Task: estimate the RPBE on rescaled r²SCAN geometries result for S trapped at a vacancy of Si in titanium disilicide (TiSi2) in #70 (5 Ti and 7 Si around the sulfur atom) (remark: not checked against measurements).
Answer: binding energy of interstitial S to the vacancy (positive if they attract, without zero-point energy) 4.81 eV and binding energy of interstitial S to the vacancy (positive if they attract, with zero-point energy from r2SCAN) 4.81 eV

Q: What does PBEsol on rescaled r²SCAN geometries give for S trapped at a vacancy of Ti in titanium(III) nitride (TiN) in #225 (S at a site neighboring 2 N) (remark: not checked against measurements; the small cell strains the interstitial, raising its energy)?
A: The binding energy of interstitial S to the vacancy (positive if they attract, without zero-point energy) is 2.58 eV and the binding energy of interstitial S to the vacancy (positive if they attract, with zero-point energy from r2SCAN) is 2.59 eV.

Q: What does PBEsol on rescaled r²SCAN geometries give for S trapped at a vacancy of Al in NiAl in Pm-3m (S next to 8 Ni and 6 Al) (remark: not checked against measurements; the lone vacancy reconstructs, with one Ni atom moved from its own site to a site of Al)?
A: The binding energy of interstitial S to the vacancy (positive if they attract, without zero-point energy) is 3.75 eV and the binding energy of interstitial S to the vacancy (positive if they attract, with zero-point energy from r2SCAN) is 3.81 eV.